First-principles data

At the r2SCAN+rVV10 level, Ag_3 cluster on the clean AlN(10-10) surface (energetically best mounded or standing shape) (remark: the heaped form may be barely stable, or a saddle) shows a shortest Ag-Ag distance within the cluster of 2.62 Å, a shortest distance to a surface N atom of 2.33 Å, a net Bader charge on the cluster of -0.18 e, a net Hirshfeld spin moment on the cluster of 0.6 μB and an adhesion energy against the free cluster frozen in this shape (positive if bound) of 3.06 eV.
At the r2SCAN+rVV10 with PBEsol's Born charges and ε∞ level, Zr-doped anatase TiO₂ (2 Zr replacing Ti per 8 f.u.) (single quasirandom cell, relaxed to σ = 0, SG P-1, ideal anatase axes a ≤ b, one domain, 0 K, constant strain) (remark: this method missed its lab check) shows a lowest principal static permittivity of 23.1, a middle principal static permittivity of 50.1 and a highest principal static permittivity of 79.2.
According to r2SCAN+rVV10, one CO molecule in hydrogenated amorphous SiCN with 39 atomic percent hydrogen (simulated as Si₃₆N₂₂C₂₈H₅₄) (lowest-energy interstitial site of one cell, centre 2.79 Å from the nearest pristine host atom, shortest contact with the host C···H 2.69 Å, static configuration) (remark: the glass is a bond-switching model; for the intact gas, which may also react with the glass) has a harmonic wavenumber of the guest with the glass held still (highest mode) of 2180 cm-1, a harmonic wavenumber of the guest with the glass held still (2nd highest mode) of 90 cm-1, a harmonic wavenumber of the guest with the glass held still (3rd highest mode) of 70 cm-1, a harmonic wavenumber of the guest with the glass held still (4th highest mode) of 50 cm-1 and a harmonic wavenumber of the guest with the glass held still (5th highest mode) of 40 cm-1.
According to r2SCAN on r2SCAN+rVV10 geometries, an unsupported 5-cation-layer Hf₀.₅Zr₀.₅O₂ (-111) slab cleaved from the monoclinic P21/c phase (alternating Hf and Zr planes, 5 H₂O adsorbed per 44 Å² cell on each surface) (remark: the same calculation in r2SCAN+rVV10 missed its lab check) has a surface energy (mean of both faces, relative to the crystal and free H2O at 0 K) of -0.68 J/m² and an energy change from the bare film (per H2O taken up, negative if favorable) of -1.027 eV.
According to r2SCAN, C in an interstitial position in cubic NiAl (nickel monoaluminide) (Pm-3m) (additional low-energy C_i geometry, neighbours Al ×2 and Ni ×4, nearest pristine-lattice Al site at 1.43 Å) (remark: not checked against measurements) has a relative energy (above r2SCAN's most stable site, which has C next to 2 Ni and 4 Al; without zero-point energy) of 0.02 eV.
According to r2SCAN, palladium interstitial in amorphous Ti₃₇Al₂₇C₃₆ (geometry-optimized from the largest cavities, site average) (remark: a learned potential made the glass) has a magnetic moment of Pd (at the easiest hop's saddle) of 0.0 μB and a distance from Pd to its nearest atom (at the easiest hop's saddle) of 2.33 Å.
At the rev-vdW-DF2 level, the dissociation of Al(CH₃CH(CH₂)CH₃)3I* into Al(CH₃CH(CH₂)CH₃)3* and I* on Al/Sc-terminated Al₃Sc(111) (remark: this method missed its lab check; an adsorbate has partly split) shows an activation barrier from the adsorbed reactant of 0.18 eV.
According to r2SCAN, wurtzite-structure ZnO with 4.17% of its cation sites occupied by Cd (stress-free, Zn₄₆Cd₂O₄₈ SQS supercell, one configuration) (remark: not checked against measurements) has an electromechanical coupling kt² of 8.1 %.
According to RPBE, S_Ni substitutional defect at the coincidence-site interface of NiAl(110) and cubic (3C) SiC(111) with Si termination (1 solute per 1.16 nm², 10:14 surface unit cell match, twist angle 10.9°, SiC strain 1.4% and -0.6%) (remark: the same calculation in r2SCAN missed its lab check; an idealized interface, with no sites tried inside the SiC) has a Rice-Wang change in the work of separation per solute atom (negative if embrittling) (solute on the NiAl fracture surface) of -0.94 eV.
According to TASK on r2SCAN+rVV10 geometries, a parallel-plate capacitor of wurtzite-type Al₀.₆₇Sc₀.₃₃N(0001) with both Rh(110) plates grounded (sharp-interface monodomain model, 8 cation planes, ordered supercell with zigzag minority-cation chains, Rh (fcc, Fm-3m) strained to the film's in-plane cell) (remark: the same calculation in r2SCAN+rVV10 missed its lab check; the electrode is strained by up to 5.0%; includes any change in the interface's bonding) has a change in the electron barrier on polarization switching (pointing away from the electrode minus toward it) of 1.02 eV.
At the PBEsol level, a cluster of 6 Ti atoms on Si(111) with each top Si atom bonded to one CH₃ (most favorable adsorption geometry found, cluster unreacted with the surface) (remark: the same calculation in r2SCAN+rVV10 missed its lab check; an atom lies within the surface; may include a change of the surface itself; includes the cost of raising sunken adatoms to the surface; rests on an intact structure that is metastable against reacting with the surface) shows a binding energy per atom against isolated adatoms (positive if bound) of 0.10 eV and an energy to detach one atom as an isolated adatom of 0.80 eV.
At the HSE06 level, hydrogen interstitial near the heterointerface of an amorphous ZrO₂ film on amorphous Al₂O₃ (depth of 3.3 Å in amorphous ZrO₂ from interface 1, 1 O neighbor(s) in charge state +1, 2 Zr neighbor(s) in charge state -1) (remark: one site in one model; this method missed its lab check) shows a transition level above valence band of amorphous ZrO2 (+1/-1) of 3.88 eV, a transition level below conduction band of amorphous ZrO2 (+1/-1) of 1.18 eV, a transition level above valence band of amorphous Al2O3 (+1/-1) of 3.91 eV and a transition level below conduction band of amorphous Al2O3 (+1/-1) of 1.53 eV.
At the ωB97M-V/SMD//B3LYP-D4 with no outer waters level, [Fe(H₂O)₆]³⁺(aq) + C₆H₄N₃⁻(aq) ⇌ [Fe(C₆H₅N₃)(OH)(H₂O)₄]²⁺(aq) + H₂O (ligand, in any protonation state: benzotriazole) (remark: this method missed its lab check; the method's mean absolute error on like measurements is 8.1 log units) shows a log10 of the binding constant at 25 °C of 19.5 and a standard Gibbs energy of reaction at 25 °C of -111.5 kJ/mol.
According to r2SCAN-D4//ωB97X-D3(BJ), the Al(CF₃)⁻ + H dissociation channel of electron attachment to an isolated AlH(CF₃) molecule (remark: not checked against measurements) has a thermochemical threshold energy at 0 K of 1.25 eV.
According to r2SCAN, a Ga dangling bond (backed by three N) with added F near the interface of SiO2 on the polar faces of GaN (Ga-face GaN(0001)/SiO₂, interface no. 1, 0.6 Å on the GaN side) (remark: one site in one model; the site was built around H, so may be tight; a lower structure may be missing; an unsure charge correction; not checked against measurements) has a binding energy (positive if bound) relative to interstitial F 4.9 Å into the GaN (Fermi level at the VBM of GaN) of 2.12 eV.
At the CCSD(T)//ωB97X-D3(BJ) level, gaseous WOI (name: iodooxotungsten) (remark: not checked against measurements; a ground state's spin is unsure; probably a little low, as the bonds to iodine come out too short) shows an anion vertical detachment energy of 1.96 eV.
According to r2SCAN+rVV10, the reaction MoOF4 → MoOF3* + F* at a full inhibitor layer of acetylacetone (enol) (bound by Hacac → C5H7O2* + ½ H2; 3.3 per nm²) on pristine Mo(110) (1.54 nm² surface unit cell) (remark: other bonds change too) has a Bader charge of the reacting F atom at the transition state of -0.76 e.
At the rev-vdW-DF2 level, CCN adsorbed on Ru(0001) shows a net Bader charge on the adsorbate of -0.68 e, a work function change on adsorption (one adsorbate per 1.02 nm²) of 0.90 eV and a highest harmonic wavenumber of the adsorbate of 2135 cm-1.
According to LDA, rutile TiO2 ((111) film at -3% biaxial strain, space group Cm, the ideal rutile cell's axes a ≤ b, single domain at 0 K and fixed strain) (remark: the same calculation in r2SCAN+rVV10 missed its lab check; a very soft mode makes the permittivity uncertain normal to the film; functionals disagree over twofold along one direction; functionals disagree on how polar it is; the cell is polar, so this may be a frozen ferroelectric's response; undoped rutile TiO2 comes out much too soft) has a lowest principal static permittivity of 81.2, a middle principal static permittivity of 137 and a highest principal static permittivity of 1160.
According to one-shot HSE06 on r2SCAN+rVV10 orbitals and geometries, an isolated slab with 8 metal-atom layers built from bulk P42/nmc ZrO₂ in the (100) orientation (indexing cell 3.6 Å × 3.6 Å × 5.2 Å, H₂O uptake of 3 per 37 Å² per side) (remark: not checked against measurements) has an energy relative to the bulk monoclinic (P21/c) phase and free H2O at 0 K of 58.5 meV per cation and an energy of the crystal that it was cut from relative to the bulk monoclinic (P21/c) phase of 96.6 meV per cation.
At the LDA level, perovskite SrZrO3 ((001) film at 0% biaxial strain, space group Pnma, pseudocubic axes a ≤ b, single domain at 0 K and fixed strain) (remark: not checked against measurements) shows a mean static permittivity of 33.5, a static permittivity normal to the film of 32.7, a static permittivity along a of 31.7, a static permittivity along b of 36.1 and a static permittivity along c of 32.8.
At the r2SCAN level, La,Sc-codoped polar orthorhombic (Pca2_1) HfO₂ with La on 6.25% and Sc on 6.25% of the cation sites and compensating vacancies on 3.12% of the O sites (stress-free, Hf₂₈La₂Sc₂O₆₂ SQS supercell, one configuration) (remark: not checked against measurements) shows a Hill bulk modulus of 193 GPa and a Hill shear modulus of 99 GPa.
According to DD-PBE0 + transition-state theory with r2SCAN prefactors, interstitial H in amorphous InGaZnO4 of low density (5.24 g/cm³) (168-atom sample no. 1) (remark: a learned potential made the glass; the activation energy is too high, to judge by measurements) has a log10 of the defect's diffusivity in cm²/s (at 100 °C, Fermi level at the conduction band minimum, with trapping at charge -1) of -30.2, a log10 of the defect's diffusivity in cm²/s (at 200 °C, Fermi level at the conduction band minimum, with trapping at charge -1) of -23.9, a log10 of the defect's diffusivity in cm²/s (at 300 °C, Fermi level at the conduction band minimum, with trapping at charge -1) of -19.8 and a log10 of the defect's diffusivity in cm²/s (at 400 °C, Fermi level at the conduction band minimum, with trapping at charge -1) of -17.0.
At the PBEsol level, the solute Mn on the (111) surface of Cu (Fm-3m) (unreconstructed, with the B step (close-packed, with a triangular microfacet), on the vicinal (332) surface with terraces 11.7 Å wide, one Mn per 7.6 Å of step, with Mn in place of a step-edge Cu atom) shows a magnetic moment of Mn of 4.0 μB.